Calculated properties

r2SCAN predicts that ZrAuAl2 in Cmcm has an average volume of zirconium atoms by Bader partitioning of 16.0 Å³, an average volume of gold atoms by Bader partitioning of 30.7 Å³ and an average volume of aluminum atoms by Bader partitioning of 12.2 Å³.

r2SCAN+rVV10 gives BaSr2Ir in Cmcm an average volume of barium atoms by Bader partitioning of 39.2 Å³, an average volume of strontium atoms by Bader partitioning of 32.5 Å³ and an average volume of iridium atoms by Bader partitioning of 47.1 Å³.

r2SCAN gives Y2PdGa2 in C2/m an average volume of yttrium atoms by Bader partitioning of 16.8 Å³, an average volume of palladium atoms by Bader partitioning of 24.8 Å³ and an average volume of gallium atoms by Bader partitioning of 24.4 Å³.

r2SCAN+rVV10 gives Cs3As2Br6Cl3 in P-3m1 an average volume of cesium atoms by Bader partitioning of 36.6 Å³, an average volume of arsenic atoms by Bader partitioning of 15.5 Å³, an average volume of bromine atoms by Bader partitioning of 36.0 Å³ and an average volume of chlorine atoms by Bader partitioning of 30.0 Å³.